First-principles data

WSi2 (I4/mmm), V_Si–P complex, P coordination: 5 W + 9 Si
functional: RPBE on rescaled r2SCAN geometries
remark: not checked against measurements
binding energy of interstitial P to the vacancy (positive if they attract, without zero-point energy): 7.52 eV
binding energy of interstitial P to the vacancy (positive if they attract, with zero-point energy from r2SCAN): 7.54 eV